Calculations on the aqueous-phase hydrolysis of the Si-O linkage by water in the Si(OSiH₃)(OH)₂-OSiH₃ cluster representing SiO₂ (no extra explicit H2O, [etchant] = 1 M, associative mechanism) with ωB97M-V/SMD//B3LYP-D4 (remark: this method missed its lab check) yield a ΔE_elec of the reactant complex vs. separated reactants of -21.4 kJ mol⁻¹, an electronic energy ΔE of the first TS (formation of the silicon-oxygen bond) with the isolated reactants as zero of 57.3 kJ mol⁻¹, an electronic energy of the intermediate adduct with respect to the isolated reactants of 50.0 kJ mol⁻¹, an E_elec(TS2, Si–O breaking and H transfer) − E_elec(separated reactants) of 108.7 kJ mol⁻¹ and a relative electronic energy of the product complex (separated reactants set to zero) of -3.7 kJ mol⁻¹.
Calculations on Si-H bond oxidation of an edge SiH-H on an H-terminated ten-silicon cage cluster representing Si(100), by aqueous H₂O₂ with NH₃ (+3 explicit H2O, [preassociated etchant] = 1 M, stepwise oxidation) with ωB97M-V/SMD//B3LYP-D4 (remark: this method missed its lab check) yield a ΔE_elec of the reactant complex vs. separated reactants of -28.7 kJ mol⁻¹, an electronic energy ΔE of the first TS (formation of the silicon-oxygen bond) with the isolated reactants as zero of 3.5 kJ mol⁻¹, an electronic energy of the intermediate adduct with respect to the isolated reactants of -18.5 kJ mol⁻¹ and a relative electronic energy of the product complex (separated reactants set to zero) of -458.6 kJ mol⁻¹.
With ωB97M-V/SMD//B3LYP-D4, we obtain for wet-chemical Ge-Si bond oxidation in SiGe (GeH₂(OH)-SiH₃ cluster) by aqueous H₂O₂ containing HF (+3 explicit H2O, [preassociated etchant] = 1 M, stepwise oxidation) (remark: this method missed its lab check) a ΔE_elec of the reactant complex vs. separated reactants of -32.6 kJ mol⁻¹, an electronic energy of the intact-bond intermediate relative to the reactant asymptote of -35.3 kJ mol⁻¹, an electronic energy of the second transition state relative to the separated reactants (Ge-O forms, Si-O forms, Ge-Si breaks, O-O breaks and 2 H transfers) of 29.1 kJ/mol and a relative electronic energy of the product complex (separated reactants set to zero) of -490.9 kJ mol⁻¹.
Calculations on the reaction in which water breaks the Si-H bond of aqueous SiH(OH)₂-H (neat H₂O, associative path, 3 added explicit H₂O) with ωB97M-V/SMD//B3LYP-D4 (remark: this method missed its lab check) yield a ΔE_elec of the reactant complex vs. separated reactants of -34.4 kJ mol⁻¹, a ΔE_elec of TS1 (Si–O formation, H transfer) vs. separated reactants of 33.2 kJ mol⁻¹, an electronic energy of the intermediate adduct with respect to the isolated reactants of 28.6 kJ mol⁻¹, a relative electronic energy of TS2 (Si–H scission with H transfer, separated reactants = 0) of 57.7 kJ mol⁻¹ and a relative electronic energy of the product complex (separated reactants set to zero) of -100.7 kJ mol⁻¹.
With ωB97M-V/SMD//B3LYP-D4, we obtain for the aqueous cleavage of the Ga-N bond of GaCl2(H2O)-NHGa(OH)2(H2O) (a cluster model of GaN) by HF2⁻ (3 further explicit waters, etchant at 1 mol/L, a path on which the metal first binds the new group) (remark: this method missed its lab check; includes the metal's uptake of water; the metal may hold too few waters; forms with a further bridge, which can be much lower, were left out) a ΔE_elec of the reactant complex vs. separated reactants of -71.3 kJ mol⁻¹, an electronic energy ΔE of the first TS (formation of the gallium-fluorine bond) with the isolated reactants as zero of -58.0 kJ mol⁻¹, a ΔE_elec(separated reactants → IM1, bond unbroken, new metal-bound group other than H2O) of -94.6 kJ mol⁻¹, an electronic energy of the second transition state relative to the separated reactants (Ga-F forms and 2 H transfers) of -70.2 kJ/mol, an electronic energy of IM2 (uncleaved, with a new non-water group attached to the metal) relative to the sum of the isolated reactant energies of -104.7 kJ mol⁻¹ and an electronic energy of the gallium–nitrogen bond cleavage transition state (TS3) referenced to the infinitely separated reactants of -37.9 kJ mol⁻¹.
Calculations on Si–N bond cleavage in the silicon nitride cluster model Si(NH₂)F₂-N(SiH₃)₂ by HF with HCl in aqueous solution (associative reaction path, 1 M etchant as a preformed complex, 3 added explicit waters) with ωB97M-V/SMD//B3LYP-D4 (remark: this method missed its lab check) yield a ΔE_elec of the reactant complex vs. separated reactants of -50.8 kJ mol⁻¹, a ΔE_elec of TS1 (Si–F formation, H transfer) vs. separated reactants of -55.0 kJ mol⁻¹, an electronic energy of intermediate 1 (adduct) referenced to the infinitely separated reactants of -121.5 kJ mol⁻¹, an Eel(TS2) − Eel(separated reactants) for Si-O bond formation and H transfer of -112.0 kJ mol⁻¹, an electronic energy of the second intermediate (adduct) relative to the isolated reactants of -126.7 kJ mol⁻¹ and a ΔE(TS3, H transfer) relative to isolated reactants of -118.9 kJ mol⁻¹.
With ωB97M-V/SMD//B3LYP-D4, we obtain for the aqueous cleavage of the Si-Si bond of SiF3-SiH2F (a cluster model of silicon) by HF (3 further explicit waters, etchant at 1 mol/L, associative path) (remark: this method missed its lab check) a ΔE_elec of the reactant complex vs. separated reactants of -48.5 kJ mol⁻¹, an electronic energy of the first transition state relative to the separated reactants (Si-F forms, Si-O forms and H transfer) of -25.8 kJ/mol, an electronic energy of the intermediate adduct with respect to the isolated reactants of -47.8 kJ mol⁻¹, a ΔE_TS2 vs. isolated reactants, Si-Si scission + H transfer of 31.2 kJ mol⁻¹ and a relative electronic energy of the product complex (separated reactants set to zero) of -190.0 kJ mol⁻¹.
With ωB97M-V/SMD//B3LYP-D4, we obtain for the scission of the Si-N bond of Si(NH₂)₂(OH)-NHSiH₃ (a Si3N4 model cluster) by HF₂⁻ in aqueous solution (no extra explicit H2O, [etchant] = 1 M, associative mechanism) (remark: this method missed its lab check; with so few waters the separated reactants lie too high, so the etchant seems too reactive) a ΔE_elec of the reactant complex vs. separated reactants of -34.7 kJ mol⁻¹, an electronic energy ΔE of the first TS (formation of the silicon-fluorine bond) with the isolated reactants as zero of 8.9 kJ mol⁻¹, an electronic energy of intermediate 1 (adduct) referenced to the infinitely separated reactants of -79.4 kJ mol⁻¹, a ΔE(TS2, H transfer) relative to separated reactants of 2.0 kJ mol⁻¹, an electronic energy of the second intermediate (adduct) relative to the isolated reactants of -44.0 kJ mol⁻¹ and an electronic energy of the silicon–nitrogen bond cleavage transition state (TS3) referenced to the infinitely separated reactants of -42.1 kJ mol⁻¹.
Calculations on aqueous-phase scission of the indium–phosphorus bond in In(OH)₂(H₂O)-PH₂ (a molecular model for InP) by the OH⁻ ion (6 additional explicit water molecules, 1 M etchant, hydrolysis) with ωB97M-V/SMD//B3LYP-D4 (remark: this method missed its lab check; includes the metal's uptake of water; the metal may hold too few waters) yield a ΔE_elec of the reactant complex vs. separated reactants of -126.9 kJ mol⁻¹, an electronic energy of the first transition state relative to the separated reactants (In-P breaks) of -14.0 kJ/mol, an electronic energy of the intermediate relative to the separated reactants (with the bond broken and no new group other than water on the metal) of -31.0 kJ/mol, a ΔE(TS2, H transfer) relative to separated reactants of -14.6 kJ mol⁻¹ and a relative electronic energy of the product complex (separated reactants set to zero) of -75.7 kJ mol⁻¹.
Calculations on Si–O bond scission in Si(OH)₃-OSi(OH)₃, a molecular model of SiO₂, via acidic hydrolysis with H₃O⁺ in water (6 additional explicit water molecules, 1 M etchant, associative mechanism) with ωB97M-V/SMD//B3LYP-D4 (remark: this method missed its lab check; probably too high, as the hydronium must stay beside the bond) yield a ΔE_elec of the reactant complex vs. separated reactants of -68.9 kJ mol⁻¹, an electronic energy ΔE of the first TS (formation of the silicon-oxygen bond) with the isolated reactants as zero of -23.4 kJ mol⁻¹, an electronic energy of the intermediate adduct with respect to the isolated reactants of -33.6 kJ mol⁻¹, a TS2 electronic energy referenced to the free reactants (Si-O bond-breaking step involving 2 H transfers) of 9.7 kJ mol⁻¹ and a relative electronic energy of the product complex (separated reactants set to zero) of -49.4 kJ mol⁻¹.
Calculations on the aqueous cleavage of the Ge-O bond of Ge(GeH3)2(OH)-OGeH3 (a cluster model of germanium's native oxide) by HF2⁻ (3 further explicit waters, etchant at 1 mol/L, associative path) with ωB97M-V/SMD//B3LYP-D4 (remark: this method missed its lab check) yield a ΔE_elec of the reactant complex vs. separated reactants of -50.2 kJ mol⁻¹, a ΔE_elec of TS1 (Ge–F formation, H transfer) vs. separated reactants of -20.8 kJ mol⁻¹, an electronic energy of the intermediate adduct with respect to the isolated reactants of -32.1 kJ mol⁻¹ and a relative electronic energy of the product complex (separated reactants set to zero) of -49.5 kJ mol⁻¹.
With ωB97M-V/SMD//B3LYP-D4, we obtain for the breaking of the silicon–silicon bond in SiH₃-SiH₃ (a molecular model of silicon) by the OH⁻ ion in water (2 additional explicit water molecules, 1 M etchant, associative mechanism) (remark: this method missed its lab check) a ΔE_elec of the reactant complex vs. separated reactants of -14.7 kJ mol⁻¹, an electronic energy ΔE of the first TS (formation of the silicon-oxygen bond) with the isolated reactants as zero of -14.4 kJ mol⁻¹, an electronic energy of intermediate 1 (adduct) referenced to the infinitely separated reactants of -30.3 kJ mol⁻¹, an electronic energy change from the separated reactants to the second transition state, in which the Si–Si bond is cleaved of -15.8 kJ mol⁻¹, a ΔEel(separated reactants → IM2, bond broken and new group on the central atom) of -35.6 kJ mol⁻¹ and a ΔE(TS3, H transfer) relative to isolated reactants of -22.4 kJ mol⁻¹.
Calculations on the aqueous-phase hydrolysis of the Si-O linkage by water in the Si(OH)₂F-OSiH₃ cluster representing SiO₂ (neat H₂O, associative path, 2 added explicit H₂O) with ωB97M-V/SMD//B3LYP-D4 (remark: this method missed its lab check) yield a ΔE_elec of the reactant complex vs. separated reactants of -47.5 kJ mol⁻¹, an electronic energy ΔE of the first TS (formation of the silicon-oxygen bond) with the isolated reactants as zero of -23.0 kJ mol⁻¹, an electronic energy of intermediate 1 (adduct) referenced to the infinitely separated reactants of -30.8 kJ mol⁻¹, a ΔE(TS2, H transfer) relative to separated reactants of -5.5 kJ mol⁻¹, an electronic energy of the second intermediate (adduct) relative to the isolated reactants of -7.0 kJ mol⁻¹ and a ΔE(TS3, H transfer) relative to isolated reactants of -7.4 kJ mol⁻¹.
Calculations on aqueous F⁻ attack on the Si-H bond of Si(SiH₃)(OH)₂-H, a cluster model of silicon, in the presence of NH₄⁺ (associative reaction path, 1 M etchant as a preformed complex, 3 added explicit waters) with ωB97M-V/SMD//B3LYP-D4 (remark: this method missed its lab check) yield a ΔE_elec of the reactant complex vs. separated reactants of -53.1 kJ mol⁻¹, an electronic energy ΔE of the first TS (formation of the silicon-fluorine bond) with the isolated reactants as zero of -28.0 kJ mol⁻¹, an electronic energy of the intermediate adduct with respect to the isolated reactants of -48.8 kJ mol⁻¹, a relative electronic energy of TS2 (Si–H scission with H transfer, separated reactants = 0) of 14.1 kJ mol⁻¹ and a relative electronic energy of the product complex (separated reactants set to zero) of -102.4 kJ mol⁻¹.
With ωB97M-V/SMD//B3LYP-D4, we obtain for the aqueous cleavage of the Si-Si bond of SiH₃-SiH₃ (a cluster model of silicon) by water (neat H₂O, associative path, 4 added explicit H₂O) (remark: this method missed its lab check) a ΔE_elec of the reactant complex vs. separated reactants of -17.4 kJ mol⁻¹, an electronic energy of TS1 (Si–O bond formation and 2 H transfers) relative to the separated reactants of 72.1 kJ mol⁻¹, an electronic energy of intermediate 1 (adduct) referenced to the infinitely separated reactants of 66.2 kJ mol⁻¹, an electronic energy change from the separated reactants to the second transition state, in which the Si–Si bond is cleaved of 80.2 kJ mol⁻¹, a ΔEel(separated reactants → IM2, bond broken and new group on the central atom) of 72.7 kJ mol⁻¹ and an electronic energy of TS3 (2 H transfers) relative to the separated reactants of 73.2 kJ mol⁻¹.
With ωB97M-V/SMD//B3LYP-D4, we obtain for the aqueous oxidation of the Cd-Se bond of Cd(OH)(H2O)2-SeH (a cluster model of CdSe) by H2O2 (3 further explicit waters, etchant at 1 mol/L, multistep oxidation) (remark: this method missed its lab check; includes the metal's uptake of water; the metal may hold too few waters) a ΔE_elec of the reactant complex vs. separated reactants of -82.4 kJ mol⁻¹, an electronic energy of TS1 (Cd–O bond formation and 2 H transfers) relative to the separated reactants of -41.0 kJ mol⁻¹, an electronic energy change from separated reactants to the intermediate in which the metal has gained a ligand other than water and the bond is still intact of -76.4 kJ mol⁻¹ and a relative electronic energy of the product complex (separated reactants set to zero) of -204.4 kJ mol⁻¹.
Calculations on GeH(OH)₂-GeH₃ + HF + H₃O⁺ in water, Ge-Ge bond cleavage (cluster model of germanium) (associative reaction path, 1 M etchant as a preformed complex, 3 added explicit waters) with ωB97M-V/SMD//B3LYP-D4 (remark: this method missed its lab check) yield a ΔE_elec of the reactant complex vs. separated reactants of -57.0 kJ mol⁻¹, an electronic energy of TS1 (Ge–F bond formation and 2 H transfers) relative to the separated reactants of 1.1 kJ mol⁻¹, an electronic energy of intermediate 1 (adduct) referenced to the infinitely separated reactants of 1.1 kJ mol⁻¹, an electronic energy change from the separated reactants to the second transition state, in which the Ge–Ge bond is cleaved of 87.6 kJ mol⁻¹, a ΔEel(separated reactants → IM2, bond broken and new group on the central atom) of 78.1 kJ mol⁻¹ and an electronic energy of TS3 (2 H transfers) relative to the separated reactants of 93.1 kJ mol⁻¹.
Calculations on the reaction of HF with Si(OH)₃–OSi(OH)₃ (model compound for SiO₂) that cleaves the Si–O linkage in aqueous solution (6 additional explicit water molecules, 1 M etchant, associative mechanism) with ωB97M-V/SMD//B3LYP-D4 (remark: this method missed its lab check) yield a ΔE_elec of the reactant complex vs. separated reactants of -79.3 kJ mol⁻¹, an electronic energy ΔE of the first TS (formation of the silicon-fluorine bond) with the isolated reactants as zero of -49.8 kJ mol⁻¹, an electronic energy of intermediate 1 (adduct) referenced to the infinitely separated reactants of -66.5 kJ mol⁻¹, a ΔE(TS2, H transfer) relative to separated reactants of -56.1 kJ mol⁻¹, an electronic energy of the second intermediate (adduct) relative to the isolated reactants of -60.6 kJ mol⁻¹ and an electronic energy of the silicon–oxygen bond cleavage transition state (TS3) referenced to the infinitely separated reactants of -54.3 kJ mol⁻¹.
With ωB97M-V/SMD//B3LYP-D4, we obtain for the reaction of HF with In(OH)₂(H₂O)–AsH₂ (model compound for InAs) that cleaves the In–As linkage in aqueous solution (1 supplementary explicit water, [etchant] 1 mol/L, the new group coordinating to the metal as the first step) (remark: this method missed its lab check; includes the metal's uptake of water; the metal may hold too few waters) a ΔE_elec of the reactant complex vs. separated reactants of -73.4 kJ mol⁻¹, a ΔE_elec of TS1 (In–F formation, H transfer) vs. separated reactants of -42.5 kJ mol⁻¹, a ΔE_elec(separated reactants → IM1, bond unbroken, new metal-bound group other than H2O) of -90.0 kJ mol⁻¹, a TS2 electronic energy (3 × H transfer, vs. free reactants) of 31.5 kJ mol⁻¹, an electronic energy of IM2 (uncleaved, with a new non-water group attached to the metal) relative to the sum of the isolated reactant energies of -26.1 kJ mol⁻¹ and an electronic energy of the indium–arsenic bond cleavage transition state (TS3) referenced to the infinitely separated reactants of -13.0 kJ mol⁻¹.
With ωB97M-V/SMD//B3LYP-D4, we obtain for the reaction of H₃PO₄ with Sc(OH)F(H₂O)–OSc(OH)₂(H₂O) (model compound for Sc₂O₃) that cleaves the Sc–O linkage in aqueous solution (with 3 extra explicit water molecules and 1 M etchant, route where the new group first attaches to the metal) (remark: this method missed its lab check; includes the metal's uptake of water; the metal may hold too few waters; forms with a further bridge, which can be much lower, were left out) a ΔE_elec of the reactant complex vs. separated reactants of -214.2 kJ mol⁻¹, a ΔE‡_elec (separated reactants → TS2, Sc–O bond formation) of -227.4 kJ mol⁻¹ and an electronic energy of IM2 (uncleaved, with a new non-water group attached to the metal) relative to the sum of the isolated reactant energies of -257.2 kJ mol⁻¹.
Calculations on the aqueous cleavage of the Si-C bond of Si(OH)3-CH3 (a cluster model of a low-k organosilicate) by HF2⁻ (1 further explicit water, etchant at 1 mol/L, associative path) with ωB97M-V/SMD//B3LYP-D4 (remark: this method missed its lab check; with so few waters the separated reactants lie too high, so the etchant seems too reactive) yield a ΔE_elec of the reactant complex vs. separated reactants of -53.7 kJ mol⁻¹, an electronic energy ΔE of the first TS (formation of the silicon-fluorine bond) with the isolated reactants as zero of 0.2 kJ mol⁻¹, an electronic energy of the intermediate adduct with respect to the isolated reactants of -17.8 kJ mol⁻¹, an E_elec(TS2, Si–C breaking and H transfer) − E_elec(separated reactants) of 93.1 kJ mol⁻¹ and a relative electronic energy of the product complex (separated reactants set to zero) of -134.4 kJ mol⁻¹.
Calculations on the aqueous cleavage of the Si-O bond of SiF-O at a corner of the prism Si6O9, on the edge between its two triangles, whose other corners bear H (a cluster model of SiO2) by HF (3 further explicit waters, etchant at 1 mol/L, associative path) with ωB97M-V/SMD//B3LYP-D4 (remark: this method missed its lab check) yield a ΔE_elec of the reactant complex vs. separated reactants of -26.2 kJ mol⁻¹, a ΔE_elec of TS1 (Si–F formation, H transfer) vs. separated reactants of -5.4 kJ mol⁻¹, an electronic energy of intermediate 1 (adduct) referenced to the infinitely separated reactants of -34.4 kJ mol⁻¹, a ΔE‡_elec (separated reactants → TS2, Si–O bond formation) of -4.1 kJ mol⁻¹, an electronic energy of the second intermediate (adduct) relative to the isolated reactants of -20.8 kJ mol⁻¹ and a ΔE(TS3, H transfer) relative to isolated reactants of -19.6 kJ mol⁻¹.
With ωB97M-V/SMD//B3LYP-D4, we obtain for the F⁻-induced scission of the Ti–O bond of Ti(OSiH₃)₂(OH)-OSiH₃ (a model cluster for Ti silicate) in water (with 3 extra explicit water molecules and 1 M etchant, route where the new group first attaches to the metal) (remark: this method missed its lab check; includes the metal's uptake of water; the metal may hold too few waters; forms with a further bridge, which can be much lower, were left out) a ΔE_elec of the reactant complex vs. separated reactants of -69.9 kJ mol⁻¹, an electronic energy ΔE of the first TS (formation of the titanium-fluorine bond) with the isolated reactants as zero of -43.7 kJ mol⁻¹, a ΔE_elec(separated reactants → IM1, bond unbroken, new metal-bound group other than H2O) of -102.7 kJ mol⁻¹, a ΔE(TS2, H transfer) relative to separated reactants of -61.7 kJ mol⁻¹, an electronic energy of IM2 (uncleaved, with a new non-water group attached to the metal) relative to the sum of the isolated reactant energies of -81.5 kJ mol⁻¹ and a relative electronic energy of the product complex (separated reactants set to zero) of -83.6 kJ mol⁻¹.
Calculations on aqueous Si–Si hydrolysis of the silicon model cluster Si(SiH₃)F₂–SiH₃ (neat H₂O, associative path, 6 added explicit H₂O) with ωB97M-V/SMD//B3LYP-D4 (remark: this method missed its lab check) yield a ΔE_elec of the reactant complex vs. separated reactants of -33.5 kJ mol⁻¹, a ΔE_elec of TS1 (Si–O formation, H transfer) vs. separated reactants of -5.9 kJ mol⁻¹, an electronic energy of intermediate 1 (adduct) referenced to the infinitely separated reactants of -41.9 kJ mol⁻¹, an electronic energy change from the separated reactants to the second transition state, in which the Si–Si bond is cleaved of 14.2 kJ mol⁻¹, a ΔEel(separated reactants → IM2, bond broken and new group on the central atom) of 12.8 kJ mol⁻¹ and an electronic energy of TS3 (2 H transfers) relative to the separated reactants of 16.3 kJ mol⁻¹.